Computed values

interstitial O at the Σ3 (111)[1-10] STGB in CsCl-structured NiAl, boundary loaded with 3.52 solute atoms per nm²
functional: LAK + Landauer transport
remark: the same calculation in r2SCAN missed its lab check on pure metals' clean boundaries; may not be converged
increase in resistance-area product over the clean boundary: 0.229 fΩ m²
specific resistance (resistance × area): 0.947 fΩ m²
mean electron reflection probability: 50.5 %
area-normalised Landauer conductance, G/A: 0.5335 ×10¹⁵ S/m²

H interstitial near SiO2 on both polar faces of GaN, interface 1: Ga-face GaN(0001)/SiO2, 5.0 Å into GaN, coordination: 1 N (q = +1), 3 Ga (q = -1)
functional: TASK
remark: one site in one model; a metastable level in HSE06; the same calculation in HSE06 missed its lab check
energy of the 0/-1 transition level relative to the valence-band edge of GaN: 1.30 eV

the gas-phase dissociative ionization e⁻ + MoO(OEt) → MoO⁺ + OEt + 2 e⁻
functional: ωB97M-V//ωB97X-D3(BJ)
remark: not checked against measurements; a ground state's spin is unsure; a structure keeps a stray imaginary mode
thermochemical onset at 0 K: 11.98 eV

clean Ru(0001) surface, reaction PC4H11O3* + PC4H10O3* → P2C8H19O5* + H2O* at a full inhibitor layer of butylphosphonic acid (bound by BuPO3H2 → PC4H10O3* + ½ H2; 5.7 per nm²), slab cell with a surface area of 1.57 nm²
functional: r2SCAN+rVV10
remark: other bonds change too
dTS(P–O) of the bond cleaved in the reaction: 2.12 Å
lower bound on the imaginary frequency along the reaction coordinate at the transition state: 242 cm^-1
ZPE correction to the barrier: -0.04 eV

methylated amorphous SiO2 (a model of SiOCH), with 2.8 Si-CH3 and 1.4 OH per nm², reaction C-H* + RuO4 → C-(RuO4·H)* at a full inhibitor layer of butyltrihydroxysilane (bound by Si(nBu)(OH)3 → SiC4H11O3* + H*; 2.8 per nm²), less one molecule per cell,, 1.45 nm² cell, gas at 10 Pa
functional: transition-state theory on optB88-vdW//r2SCAN+rVV10
remark: not checked against measurements; one patch of a glass that a learned potential made; the slab may have a lower form; with estimated vibrations
activation energy for reaction out of the adsorbed state from the Arrhenius equation at 250 °C: 1.19 eV
log10 k_fwd (k_fwd in s⁻¹, adsorbed reactant) at 250 °C: -0.9
log10 of the reverse rate constant in s⁻¹ at 250 °C: -0.7
log10 of the reaction probability at 250 °C: -9.4

the gas-phase ion-pair formation e⁻ + Rh(CO)2 → Rh(CO)⁻ + CO⁺ + e⁻
functional: B2GP-PLYP-D3(BJ)//ωB97X-D3(BJ)
remark: not checked against measurements
thermochemical onset at 0 K: 14.05 eV

a-Ga-Zn-O (cation ratio Ga:Zn = 5:1), O vacancy (charge +1; the missing O was bonded to 3 Ga; nearest metals Ga at 1.8 Å, Ga at 2.1 Å, Ga at 2.6 Å, Ga at 3.1 Å and Ga at 3.1 Å)
functional: r2SCAN meta-GGA
remark: not checked against measurements; a learned potential made the glass; this form is never the stable one in HSE06
RMS field spread σB of the whole In, Ga and H EPR hyperfine pattern about its center of gravity: 170.4 mT
square root of the second central moment of the full EPR spectrum due to In, Ga and H hyperfine interactions without the nucleus contributing most: 4.2 mT
participation ratio (PR) of the spin density as a fraction of a roughly 170-atom cell: 0.019

freestanding 6-cation-layer (-201) slab cleaved from bulk C2/m β-Ga2O3, planes indexed in a 12.2 × 3.0 × 5.8 Å lattice, (2×1) surface mesh, loading of 1 NH3/45 Å² on each face
functional: one-shot HSE06 on r2SCAN+rVV10 orbitals and geometries
remark: not checked against measurements; sensitive to the arrangement of H; the k-mesh can miss a band edge
E_vac − E_CBM(bulk) at the surface with the higher vacuum level: 2.14 eV
electron affinity from the bulk CBM at the surface with the lower vacuum level: 2.09 eV

wurtzite-structure GaN containing 12.5 at.% zinc and 4.17 at.% tungsten relative to total cations, fully relaxed, single Ga40Zn6W2N48 SQS
functional: HSE06 hybrid DFT
remark: this method missed its lab check
calculated band gap (counting any defect levels): 2.2 eV

reaction Pt(CH3)(cod)* → Pt(cod)* + CH3* on Si-terminated PtSi(011) (axes b < a < c), cod: 1,5-cyclooctadiene
functional: r2SCAN+rVV10//rev-vdW-DF2
remark: this method puts whole depositions too far uphill
reaction energy for separately adsorbed reactants and products: -1.54 eV

decomposition C2H6* → C2H5* + H* over Si-terminated IrSi(011), indexed with b < a < c
functional: optB88-vdW//rev-vdW-DF2
remark: the same calculation in rev-vdW-DF2 missed its lab check
barrier height from the adsorbed reactant to the transition state: 1.15 eV
ETS relative to the gas-phase reactant: 0.84 eV

surface reaction NH3_ads → NH2_ads + H_ads on Mo(110) with 6.2 × 10¹⁴ cm⁻² of preadsorbed Br, lateral cell area: 1.12 nm²
functional: rev-vdW-DF2
nitrogen-hydrogen distance in the activated complex (bond being broken): 1.35 Å
abs(ν_imag) at the TS, rigid slab: 1348 cm^-1
q_ads(TS), net Bader charge: -0.31 e
E_ZPE(TS) − E_ZPE(IS): -0.19 eV

near-surface C diffusion into the Si-terminated NbSi2(10-12) slab, 1.0 C atoms per nm², from the lowest-energy adsorption site to the lowest-energy subsurface site at depth ≤ 2.15 Å
functional: rev-vdW-DF2
remark: not checked against measurements
overall electronic energy barrier (w/o ZPVE): 1.21 eV
zero-point energy (ZPE) contribution to the activation barrier: -0.01 eV
rate prefactor ν at 300 °C: 6.8e+12 s⁻¹

Nb2SnC MAX phase (P63/mmc)
functional: r2SCAN + Boltzmann transport with electron-phonon scattering
remark: this method missed its lab check on Hall coefficients for a constant mean free path
low-field Hall coefficient R0 for H ∥ a at T = 295 K: -3.13 ×10⁻¹⁰ m³/C
initial slope dρ_H/dB of the ordinary Hall resistivity at 295 K for B ∥ c (negative if electron-like): 0.382 ×10⁻¹⁰ m³/C
ordinary ⟨RH⟩ (295 K, B → 0, orientation average): -1.96 ×10⁻¹⁰ m³/C
phonon-limited μH at 295 K (from directional averages): 11 cm2/V·s

amorphous InGaZnO_x (In/Ga/Zn molar ratio 2/3/1), Ga atom (bonded to 4 O; 3.97 Å from the defect) at an O vacancy (charge 0; the missing O was bonded to 2 In, 1 Ga and 1 Zn; nearest metals Ga at 1.6 Å, In at 1.7 Å, Zn at 2.1 Å, In at 2.5 Å and In at 3.5 Å)
functional: HSE06 on r2SCAN geometries
remark: such values missed their lab check; a learned potential made the glass
⁷¹Ga QCC (C_Q): 11.1 MHz

amorphous InGaZnO_x (In/Ga/Zn molar ratio 2/1/2), O atom (bonded to 1 In, 1 Ga and 2 Zn; 2.44 Å from the defect) at interstitial H (charge -1; as H on metal; nearest metals Ga at 1.7 Å, Ga at 1.8 Å, In at 2.7 Å, Zn at 3.0 Å and Ga at 3.3 Å)
functional: LAK on r2SCAN geometries
remark: such values missed their lab check; a learned potential made the glass; usually not the lowest form at this charge
C_Q (e²qQ/h) of ¹⁷O: -2.30 MHz

bare TiN(100), reaction [C2H5S]* + Ru(tmm)(CO)3 → [C2H5S]Ru(tmm)(CO)2* + CO (Ru(tmm)(CO)3 = tricarbonyl(trimethylenemethane)ruthenium) at a full inhibitor layer of ethanethiol (bound by EtSH → C2H5S* + ½ H2; 5.0 per nm²), 1.78 nm² cell, gas at 10 Pa
functional: transition-state theory on r2SCAN+rVV10
remark: not checked against measurements; an unconfirmed saddle; other bonds change too; with estimated vibrations
log10 of the reverse rate constant in s⁻¹ at 250 °C: 5.9
log10 of the reaction probability at 250 °C: -22.9

Ruddlesden-Popper Sr2TiO4 with 1 La for Sr and 1 Al for Ti in 4 formula units, lowest arrangement found, stress-free, space group Pmm2
functional: DFT (PBEsol)
remark: not checked against measurements
lowest zone-centre optical mode frequency (28-atom cell, LO–TO splitting neglected): 28 cm^-1
max. optical phonon freq. at Γ (28-atom cell, no NAC): 840 cm^-1

Cl_O defect in amorphous InGaZnO4 with a low mass density of 5.24 g cm⁻³, at the oxygen site bound to zinc at 2.02 and 2.04 Å and to indium at 2.22 and 2.23 Å prior to defect formation
functional: r2SCAN meta-GGA
remark: a learned potential made the glass; not checked against measurements; one site in one model
reaction energy for filling the oxygen vacancy with ½Cl2 (charge state 0 → +1, Fermi level at the CBM, negative if favorable): -3.22 eV
reaction energy for filling the oxygen vacancy with ½Cl2 (charge state +2 → +1, Fermi level at the CBM, negative if favorable): -2.93 eV

H-covered Si(001)-2×1, band of the scissor of SiH2 bonded to two Si (one mode per cell) at the reacting site before the step H* + H* → H2(g) (with both atoms from the first of two neighbouring top atoms that aren't dimerised (SiH-H and GeH-H); each site atom also has an outer H), 2.4 nm² cell
functional: rev-vdW-DF2
remark: not checked against measurements
surface-normal component of the infrared intensity per cell: 15 km/mol

MoOCl4 on a distorted clean cubic TaN(100) surface, not dissociated, surface concentration 0.65E14 cm-2
functional: r2SCAN+rVV10
remark: partly dissociated, with a bond stretched by over 18%; the thin slab distorts; the surface is metastable, as it has a lower form; at best metastable, as a reacted form is lower in r2SCAN+rVV10
shortest bond from adsorbate Mo to surface Ta: 2.74 Å
shortest bond from adsorbate Cl to surface Ta: 2.40 Å
shortest bond from adsorbate Mo to surface N: 2.22 Å
shortest bond from adsorbate O to surface Ta: 1.85 Å
largest change in Mo-O bond length on adsorption: 0.370 Å
largest change in Mo-Cl bond length on adsorption: 0.272 Å

Si3N4 (No. 176), β-Si3N4 prototype, stretched along [2-1-10] with all other strains free to relax
functional: r2SCAN meta-GGA
lateral strain ε_lat normal to the plane containing the load axis and [0001] at 15% longitudinal tensile strain: -5.9 %
lateral strain ε_lat normal to the plane containing the load axis and [0001] at 17.5% longitudinal tensile strain: -6.7 %
lateral strain ε_lat normal to the plane containing the load axis and [0001] at 20% longitudinal tensile strain: -7.5 %
lateral strain ε_lat normal to the plane containing the load axis and [0001] at 21.6% longitudinal tensile strain: -8.0 %
lateral strain ε_lat normal to the plane containing the load axis and [0001] at 22.5% longitudinal tensile strain: -8.3 %
lateral strain ε_lat normal to the plane containing the load axis and [0001] at 23.1% longitudinal tensile strain: -7.8 %

polar orthorhombic (Pca21) HfO2 with Lu on 3.12% of the cation sites and Ta on 3.12% of the cation sites, stress-free, one quasi-random Hf30LuTaO64 cell, uniform polarization reversal with oxygen crossing the cation planes, through Pbcm
functional: DFT-LDA
remark: not checked against measurements
switching barrier Eb: 161.0 meV per formula unit
total energy change on polarization reversal with the dopant configuration frozen: 0.1 meV per formula unit
½ΔP on switching, c-axis component: 67.4 μC cm⁻²

gas-phase dissociative ionization e⁻ + Hf(OMe)3 → Hf(OMe)2⁺ + OCH3 + 2 e⁻
functional: CCSD(T)//ωB97X-D3(BJ)
remark: not checked against measurements
thermochemical onset at 0 K: 11.16 eV

polar orthorhombic HfO2 (No. 29), Hf vacancy, charge -3, spin 1/2, about C1 symmetry, nucleus: Hf with 7 O at 2.03 to 2.26 Å, 3.2 Å from the atom with the most spin
functional: HSE06 hybrid DFT
remark: this charge is never the stable one; the electron may be partly the host's own; the isotropic part lacks core polarization
isotropic hyperfine coupling constant of ¹⁷⁷Hf: -2.98 MHz
b(¹⁷⁷Hf) in A∥ = a + 2b: -0.13 MHz

clean W(110) surface, reaction Mo(NMe2)4 → Mo(NMe2)3* + NMe2* (Mo(NMe2)4 = tetrakis(dimethylamido)molybdenum) at a full inhibitor layer of bis(dimethylamino)dimethylsilane (bound by SiMe2(NMe2)2 → SiC4H12N* + C2H6N*; 1.3 per nm²), less one molecule per cell,, slab cell with a surface area of 1.48 nm²
functional: r2SCAN+rVV10
remark: the inhibitors move aside, over an unknown barrier
Bader charge of the reacting Mo atom at the transition state: 1.20 e
Bader charge of the reacting N atom at the transition state: -1.18 e

Pt(OH)2⁺ formation from gas-phase PtO(OH)2 (e⁻ + PtO(OH)2 → Pt(OH)2⁺ + O + 2e⁻)
functional: CCSD(T)//ωB97X-D3(BJ)
remark: not checked against measurements; some of this molecule's thresholds have a large triples correction; a ground state's spin is unsure
thermochemical onset at 0 K: 12.78 eV

Cu in place of one W atom 3.1 Å below the Si-terminated tetragonal WSi2(112) surface
functional: rev-vdW-DF2
height of Cu relative to the top atomic plane of the clean surface: -3.36 Å
distance of Cu from the ideal lattice position: 0.22 Å
Cu–Si nearest-neighbour distance: 2.45 Å
atoms-in-molecules (AIM) charge of copper: -0.10 e
maximum host-atom displacement Δr_max: 0.32 Å

the reaction SiI2* → SiI* + I* on Si-terminated C54-TiSi2(111) precovered with 17.6 Si per nm², 1.36 nm² cell
functional: rev-vdW-DF2
remark: this method missed its lab check on clean surfaces' barriers; the surface itself rearranges; the layer rearranges into a lower form than its reference; the layer has a lower arrangement that the search missed; the search may have missed a lower arrangement of the layer
barrier height from the adsorbed reactant to the transition state: 0.50 eV
Ea,rev (from separately adsorbed products): 1.01 eV

a free-standing (001) film of 6 cation layers cut from polar orthorhombic (Pca21) ZrO2, polar axis c, at +1.5% biaxial strain, with 1 × (OH⁻ added on the positive face and H⁺ added on the negative face) per 27 Å² cell
functional: r2SCAN+rVV10
remark: not checked against measurements
average Bader charge per cation in cation layer 1 from the P+ surface: 2.64 e
average Bader charge per cation in cation layer 2 from the P+ surface: 2.68 e
average Bader charge per cation in cation layer 3 from the P+ surface: 2.68 e
average Bader charge per cation in cation layer 4 from the P+ surface: 2.68 e
average Bader charge per cation in cation layer 5 from the P+ surface: 2.68 e
average Bader charge per cation in cation layer 6 from the P+ surface: 2.63 e

dissociation of adsorbed CH into C and H adatoms on the Al-terminated Al3Ti(110) surface
functional: rev-vdW-DF2
remark: not checked against measurements
reaction energy for separately adsorbed reactants and products: 0.78 eV

aqueous reaction H13FSi9 (SMILES F[Si]12[SiH2][SiH]3[SiH2][SiH]([SiH2][SiH]1[SiH2]3)[SiH2]2) + H2O2 → H13FOSi9 (SMILES F[Si]12O[SiH]3[SiH2][SiH]([SiH2][SiH]([SiH2]3)[SiH2]1)[SiH2]2) + H2O, purely implicit solvation in pure water, undissociated molecules at 1 M
functional: r2SCAN-D4/SMD//B3LYP-D4
remark: checked against only a few measurements
ΔrG(25 °C): -497.1 kJ/mol